First-principles data

With DFT (r2SCAN), we obtain for an O atom (bonded to 1 In, 1 Ga and 1 Zn; 2.37 Å from the defect) at interstitial H (charge +1; as a hydroxyl; nearest metals Zn at 2.5 Å, Zn at 2.6 Å, In at 2.7 Å, Zn at 2.9 Å and Zn at 3.0 Å) in amorphous InGaZnO4 (cooled at 3 K/ps) (remark: such values missed their lab check; a learned potential made the glass) a ¹⁷O quadrupole coupling constant (C_Q) of 3.92 MHz and an asymmetry parameter η of the electric field gradient tensor of 0.41.

With hybrid DFT (HSE06), we obtain for a hafnium–oxygen divacancy (V_Hf–V_O) in ordered Hf0.5Zr0.5O2 in No. 7 (ordered alloy, lowest-energy configuration for each charge state) (remark: the supercell may bias an open shell's anisotropy; not checked against measurements) a slope of defect formation energy vs. (001) biaxial tensile strain, charge state -3, Fermi level at VBM of -64 meV/% and a first derivative of the defect formation energy with respect to tensile strain, [100] uniaxial stress, q = -3, Fermi level pinned at the top of the valence band of 43 meV/%.

Calculations on Heusler Ni2CuSb (structure optimized with r2SCAN) with r2SCAN + Boltzmann transport with a constant mean free path (remark: not checked against measurements; the lattice has imaginary phonons at 295 K in one or more functionals) yield a three-axis average of the transverse orbital MR at a field-mean free path product of 100 T nm of 0.43 %, a three-axis average of the transverse orbital MR at a field-mean free path product of 1000 T nm of 14 %, an orbital Δρ/ρ (B ∥ I, three-axis average, Bℓ = 100 T nm) of 0.18 % and an orbital Δρ/ρ (B ∥ I, three-axis average, Bℓ = 1000 T nm) of 7.0 %.

With HSE06-D3(BJ)//r2SCAN+rVV10, we obtain for the reaction Al* + BF3(g) → [1 B in Al's place]* + AlF3(g) at a top Al atom (originally bonded to 3 O) on clean (0001)-oriented α-Al2O3 slab (cell area 1.37 nm²) (remark: not checked against measurements) a conversion-step reaction energy (negative = exothermic) of -0.18 eV.